Computed values

marcasite FeS2 (Pnnm), Br on S's site by r2SCAN with HSE06 band edges -> zero-phonon transition energy for hole capture by the q = 0 defect 1.32 eV, Franck-Condon shift d_FC for capture of a hole by a center of charge 0 0.19 eV, ⟨ħω⟩ (h⁺ capture, initial q = 0) 38 meV, lower bound to the Huang-Rhys S factor for hole capture at a centre in charge state 0 5.1, crossing-point barrier for nonradiative multiphonon hole capture by the center in charge state 0 1.64 eV, luminescence band maximum for radiative capture of a hole by the defect with charge 0 1.13 eV
Ca5(BO3)3F (Cm), vacant fluorine site (Va_F) by r2SCAN with HSE06 band edges -> zero-phonon transition energy for hole capture by the q = 0 defect 3.44 eV, Franck-Condon shift d_FC for capture of a hole by a center of charge 0 1.09 eV, ⟨ħω⟩ (h⁺ capture, initial q = 0) 52 meV, lower bound to the Huang-Rhys S factor for hole capture at a centre in charge state 0 20.9, crossing-point barrier for nonradiative multiphonon hole capture by the center in charge state 0 1.27 eV, luminescence band maximum for radiative capture of a hole by the defect with charge 0 2.35 eV
rutile magnesium fluoride, copper at an interstitial site (Cu_i) by DFT-HSE06 -> 0–0 transition energy for electron capture starting from charge state +2 5.99 eV, d_FC (electron capture, initial charge state +2) 2.17 eV, average vibrational quantum for electron capture by a centre of charge +2 62 meV, Huang–Rhys factor (lower bound) for electron capture in the +2 charge state 34.8, classical CC-diagram barrier to nonradiative electron trapping by a defect of charge +2 1.69 eV, emission maximum assuming radiative electron capture by a center of charge +2 3.82 eV
Bi12SnO20 (I23), lead atom occupying a bismuth lattice site (Pb_Bi) by r2SCAN with HSE06 band edges -> 0–0 transition energy for electron capture starting from charge state 0 2.63 eV, d_FC (electron capture, initial charge state 0) 0.83 eV, average vibrational quantum for electron capture by a centre of charge 0 47 meV, Huang–Rhys factor (lower bound) for electron capture in the 0 charge state 17.6, classical CC-diagram barrier to nonradiative electron trapping by a defect of charge 0 0.97 eV, emission maximum assuming radiative electron capture by a center of charge 0 1.80 eV
ordered Hf0.5Zr0.5O2 (Cmmm), indium atom occupying a zirconium lattice site (In_Zr) by r2SCAN with HSE06 band edges (remark: further charges may be stable) -> 0–0 transition energy for electron capture starting from charge state 0 4.67 eV, d_FC (electron capture, initial charge state 0) 1.27 eV, average vibrational quantum for electron capture by a centre of charge 0 48 meV, Huang–Rhys factor (lower bound) for electron capture in the 0 charge state 26.3, classical CC-diagram barrier to nonradiative electron trapping by a defect of charge 0 2.27 eV, emission maximum assuming radiative electron capture by a center of charge 0 3.40 eV
wolframite-type scandium niobate, antisite niobium on the scandium sublattice (Nb_Sc) by DD-RSH-CAM -> zero-phonon transition energy for hole capture by the q = +1 defect 4.24 eV, Franck-Condon shift d_FC for capture of a hole by a center of charge +1 0.97 eV, ⟨ħω⟩ (h⁺ capture, initial q = +1) 90 meV, lower bound to the Huang-Rhys S factor for hole capture at a centre in charge state +1 10.8, crossing-point barrier for nonradiative multiphonon hole capture by the center in charge state +1 2.73 eV, luminescence band maximum for radiative capture of a hole by the defect with charge +1 3.26 eV
KBaYSi2O7 (P2_1/c), sodium atom occupying a barium lattice site (Na_Ba) by r2SCAN with HSE06 band edges (remark: further charges may be stable) -> 0–0 transition energy for electron capture starting from charge state 0 5.25 eV, d_FC (electron capture, initial charge state 0) 1.44 eV, average vibrational quantum for electron capture by a centre of charge 0 62 meV, Huang–Rhys factor (lower bound) for electron capture in the 0 charge state 23.3, classical CC-diagram barrier to nonradiative electron trapping by a defect of charge 0 2.51 eV, emission maximum assuming radiative electron capture by a center of charge 0 3.81 eV
t-zirconium oxide, iron atom occupying a zirconium lattice site (Fe_Zr) by DFT-HSE06 -> zero-phonon transition energy for hole capture by the q = -2 defect 3.41 eV, Franck-Condon shift d_FC for capture of a hole by a center of charge -2 1.11 eV, ⟨ħω⟩ (h⁺ capture, initial q = -2) 64 meV, lower bound to the Huang-Rhys S factor for hole capture at a centre in charge state -2 17.4, crossing-point barrier for nonradiative multiphonon hole capture by the center in charge state -2 1.19 eV, luminescence band maximum for radiative capture of a hole by the defect with charge -2 2.30 eV